r²SCAN predicts that lithium metaarsenate in Fddd has a mass per unit volume of 4.52 g cm⁻³, a signed distance to the hull of all other phases (positive above) of 50 meV atom⁻¹ and an E<sub>coh</sub> per atom of 4.26 eV per atom. In the lab, LiAsO3 (C2/c) shows a density of 3.66 g/cm³ (single crystal, pycnometry).
r²SCAN predicts that PbHgF8 in P-1 has a heat of formation of -1.5 eV per atom.